We ran ωB97X-D3(BJ) on the reactant complex of the gas-phase reaction Hf(N(CH3)2)3Cp + HOSiH2OSiH2OH → Hf(OSiH2OSiH2OH)(N(CH3)2)2Cp + HN(CH3)2 (singlet; second reactant: a molecular model of a pair of neighbouring silanols; surface modeled: silica) and found that its d(H–N) for the bond formed by the reaction is 1.84 Å and its MBO of the H–N bond that forms in the reaction is 0.07. We ran HSE06 ΔSCF on r²SCAN geometries on a Zn atom (neighbours O at 1.83, 1.84 and 2.00 Å; nearest metal Zn at 2.94 Å; 2.37 Å from the defect) at an O vacancy (charge +2; the missing O was bonded to 4 Zn; nearest metals Zn at 2.4 Å, Zn at 2.5 Å, Zn at 2.6 Å, Zn at 2.6 Å and Zn at 3.3 Å) in non-crystalline In-Zn oxide of metal composition In:Zn = 1:3 (remark: not checked against measurements; a learned potential made the glass; includes a lasting rearrangement of the glass; without the cell's charged background, about 0.2 eV higher per unit of positive charge) and found that its EB(Zn 2p) − ⟨EB(Zn 2p, defect-free film)⟩ is 0.55 eV. When the gas-phase dissociation B(vinyl)Cl2 → BCl2 + C2H3 is calculated with B2GP-PLYP-D3(BJ)//ωB97X-D3(BJ) (remark: not checked against measurements), the energy required to break the bond at T = 0 K is 4.97 eV. We ran rev-vdW-DF2//r²SCAN+rVV10 on the etch step (*N)3Si(NH2) + HF(g) + HF(g) → (*N)2SiF(NH2) + *NH + HF(g) (HF breaking the Si-N back bond, with a second HF as the proton's relay) on β-Si3N4(10-10) with 4.5 NH2 and 4.5 NH per nm² (1.32 nm² cell) (remark: r2SCAN+rVV10 missed its lab check on barriers; a higher saddle may lie on the way; a lower path may exist; the saddle covers only a later part of the step) and found that its TS energy relative to isolated reactants is 0.05 eV.